DFT results

Q: What does rVV10 give for an I substitutional on Te (I_Te) (site 1 of 3) in MoWSTe3 in Cm (1 in 12) (remark: doubtful: it relaxed to a cell whose proportions differ from the given one's by over 8%)?
A: The net spin moment of the cell is 0.556 μB and the largest spin moment on one atom is 0.205 μB.

Task: estimate the DFT (PBEsol) result for a Ba substitutional on Nb (Ba_Nb) in fergusonite yttrium niobate in C2/c (1 in 4) (remark: doubtful).
Answer: net spin moment of the cell 3 μB

Q: What does DFT (PBEsol) give for a neutral As vacancy (V_As) (site 2 of 2) in Ga2Sr3As4 in C2/c (36-atom cell) (remark: doubtful: the moment doesn't fit the electron count, so bands are partly filled on this k-mesh)?
A: The net spin moment of the cell is 0.610 μB and the largest spin moment on one atom is 0.060 μB.

Q: What does DFT (PBEsol) give for a neutral Ge vacancy (V_Ge) in GeGa4Se7 in Pc (48-atom cell) (remark: doubtful)?
A: The net spin moment of the cell is 0.206 μB and the largest spin moment on one atom is 0.055 μB.

Q: What does PBEsol+U give for a vanadium substitutional on Cd in cadmium cyanamide in R-3m (25% V)?
A: The net spin moment of the cell is 3 μB and the largest spin moment on one atom is 2.325 μB.

Q: What does r²SCAN+rVV10 give for an In substitutional on Ca (In_Ca) (site 2 of 2) in two-layer pseudowollastonite (calcium metasilicate) (1 in 6)?
A: The net spin moment of the cell is 1 μB and the largest spin moment on one atom is 0.229 μB.

Task: estimate the TASK result for a Pb substitutional on Ga (Pb_Ga) in Al2GaB2As5 in R3m (1 in 4) (remark: doubtful: the moment doesn't fit the electron count, so bands are partly filled on this k-mesh).
Answer: net spin moment of the cell 0.664 μB and largest spin moment on one atom 0.119 μB

Task: estimate the r²SCAN+D4 result for a neutral Cu interstitial defect (Cu_i) in ZnCs2Si in Cmcm (32-atom cell).
Answer: net spin moment of the cell 1 μB and largest spin moment on one atom 0.093 μB